Calculated properties

With r²SCAN, we obtain for the (001) surface of MgY6Ru5 (space group Immm) (7.2 Å film) a work function of 3.7 eV. Calculations on a (001)-oriented surface of IrSbAs (space group P2₁/c) (5.9 Å thick film) with r²SCAN yield a work function of 4.7 eV. With PBEsol, we obtain for the (110) surface of Co4ZnGa3 (space group P4/mmm) (8.0 Å film) a work function of 4.9 eV. Calculations on a sheet of TiS2 with rev-vdW-DF2 (remark: doubtful) yield a work function of 5.9 eV. Calculations on a film with its surfaces parallel to the (100) planes of Au₈Ag₃ (thickness ≈ 13 Å, indexed as {510} in the underlying cubic cell, Hg substituted for the outermost Au) with TM yield a work function of 4.6 eV. Calculations on a (101̄0)-oriented surface of Pd₅Sn (space group R32) (6.9 Å thick film) with HSE12s yield a work function of 4.7 eV. With BLYP, we obtain for a film with its surfaces parallel to the (001) planes of Mg₂ZnO₃ (thickness ≈ 13 Å, indexed as {100} in the underlying cubic cell, Cu substituted for the outermost Zn) a work function of 5.2 eV. Calculations on a 2D slab of HfTiTe₄ (space group P2/m) (1L nanosheet) with optB88-vdW yield a work function of 5.0 eV. Calculations on a (0001)-oriented surface of VMo₆ (space group R3̄m) (18.8 Å thick film) with PBEsol yield a work function of 4.1 eV. With SG4, we obtain for a (110)-oriented surface of MgHfNiCu (space group F4̄3m) (4.4 Å thick film) a work function of 3.7 eV. With r²SCAN, we obtain for a (110)-oriented surface of AuAgSb (space group F4̄3m) (4.5 Å thick film) (remark: doubtful) a work function of 4.8 eV. Calculations on a (110)-oriented surface of Ti₂TaSb (space group P4/mmm) (4.9 Å thick film) with PBEsol yield a work function of 4.4 eV. With HSE06, we obtain for a (100)-oriented surface of CaCu₂O₃ (space group Pmmn) (6.1 Å thick film) (remark: doubtful: this k-mesh is coarse for a metal) a work function of 4.0 eV. Calculations on a (101)-oriented surface of Sr₂Pd (space group I4/mcm) (10.1 Å thick film) with PBEsol yield a work function of 2.6 eV. With HSE06, we obtain for a (112̄0)-oriented surface of LaNiSi₂ (space group R3̄m) (3.9 Å thick film) a work function of 3.7 eV. With optB88-vdW, we obtain for a (110)-oriented surface of PtGe₂ (space group Fm3̄m) (10.6 Å thick film) a work function of 4.8 eV. With HSE06, we obtain for a (112̄0)-oriented surface of Ca₄PdAu₂Ag (space group R3̄m) (5.0 Å thick film) a work function of 2.5 eV. With PBEsol, we obtain for a (110)-oriented surface of Ta₄NbIr₅ (space group P4/mmm) (8.1 Å thick film) a work function of 4.8 eV. With r2SCAN+rVV10, we obtain for a (100)-oriented surface of Ni₂AuIn₂ (space group P4/mbm) (10.3 Å thick film) a work function of 4.3 eV. With HSE12s, we obtain for the (110) surface of Fe2Co (space group I4/mmm) (9.9 Å film) (remark: doubtful: the cells may be in different spin or electronic states, so their differences needn't come from the stated change) a work function of 4.5 eV. With SCAN+rVV10, we obtain for a (112̄0)-oriented surface of Ta₃Se₄ (space group P6₃/m) (10.0 Å thick film) a work function of 4.5 eV. Calculations on a (11-20) film of W2C (about 10 Å thick, with V for the outermost W) with r²SCAN (remark: doubtful) yield a work function of 3.4 eV. Calculations on a (110)-oriented surface of BeCu (space group Pm3̄m) (9.4 Å thick film) with LDA yield a work function of 5.4 eV. With HSE06, we obtain for a (112̄0)-oriented surface of ZrTa₃Al₂C₂ (space group P3m1) (7.8 Å thick film) a work function of 3.4 eV. With r²SCAN, we obtain for a (110)-oriented surface of In₈Sn₃ (space group C2/m) (4.3 Å thick film) a work function of 4.2 eV. Calculations on the point defect In_Ge (next to 2 S and 4 Se) in a sheet of Sn₂Ge₂S₃Se₅ (1 of 4 replaced) with r2SCAN+rVV10 (remark: doubtful) yield a work function of 6.4 eV. With HISS, we obtain for a film with its surfaces parallel to the (110) planes of Y₄AgAl₃ (thickness ≈ 10 Å) a work function of 3.3 eV. With SOGGA, we obtain for a (100)-oriented surface of Ti₂MoGe₂ (space group P4/mbm) (13.2 Å thick film) a work function of 4.2 eV. With PBEsol, we obtain for a (111)-oriented surface of Mn₃Pt (space group Pm3̄m) (6.2 Å thick film) (remark: doubtful) a work function of 5.0 eV. Calculations on a (001)-oriented surface of YMnGe (space group P4/nmm) (14.3 Å thick film) with HSE06 (remark: doubtful) yield a work function of 2.8 eV. Calculations on a (112̄0)-oriented surface of CaMgAu₂ (space group R3̄m) (11.6 Å thick film) with BLYP yield a work function of 2.7 eV. Calculations on a (101̄1)-oriented surface of HfCu₂ (space group P6/mmm) (15.6 Å thick film) with r²SCAN yield a work function of 4.2 eV.